DFT results

With optB88-vdW, we obtain for Sr₄AsP₃F₄ in #8 (remark: doubtful: it includes the strain energy of another functional's geometry) a formation energy referenced to the Cmcm phases of SrAsF and SrPF of 2.892 meV per atom.
With MS1, we obtain for Sr₂AsPF₂ in #6 (remark: doubtful: it includes the strain energy of another functional's geometry) a formation energy referenced to the Cmcm phases of SrAsF and SrPF of 8.358 meV per atom.